Simulation summary

Cu₅IrNi (space group Cm, monoclinic) / HSE06 hybrid DFT / density of states within about 0.2 eV of the Fermi level: 0.372 states/eV per atom
Al₅Co₄Ru (space group P4/mmm, tetragonal) / HSE06 hybrid DFT / elastic constant C33: 393.9 GPa / elastic constant C44: 152.8 GPa / Poisson's ratio (Hill average): 0.206 / longitudinal speed of sound in a polycrystal: 7.709 km/s / transverse speed of sound in a polycrystal: 4.688 km/s / elastic Debye temperature: 681.7 K
CuNiO₇V₂ (space group C2, monoclinic) / PBE+U / lattice constant a: 7.803 Å / lattice constant b: 8.167 Å / lattice constant c: 10.28 Å / β of the conventional cell: 110.3 °
Mo3Ni2AgAl15 (space group Cm) / HSE06 hybrid DFT (remark: doubtful: the cell isn't fully relaxed) / volume: 15.3 Å³ per atom
Mo₃W₅ (space group Im-3m, cubic) / r2SCAN meta-GGA / density: 15.85 g/cm³ / mean distance to the nearest neighbour: 2.739 Å / lattice constant a: 6.325 Å / mean distance from the Mo site to its 8 nearest neighbours: 2.739 Å
Al₂Cu₄Y₃ (space group C2/m, monoclinic) / DFT-LDA (remark: without LO-TO splitting) / highest zone-center phonon frequency: 321 cm⁻¹
AlCuHg₂Te₄ (space group Pmn2₁, orthorhombic) / PET-OMAD-S+D3(BJ) (machine-learned potential) / shear modulus (Hill average): 15.85 GPa / Young's modulus (Hill average): 43.18 GPa / Poisson's ratio (Hill average): 0.362 / longitudinal speed of sound in a polycrystal: 3.222 km/s / transverse speed of sound in a polycrystal: 1.497 km/s / elastic Debye temperature: 162.6 K
HgMg₂PbTe₄ (space group C2/m, monoclinic) / GGA-PBEsol / density of states within about 0.2 eV of the Fermi level: 0.219 states/eV per atom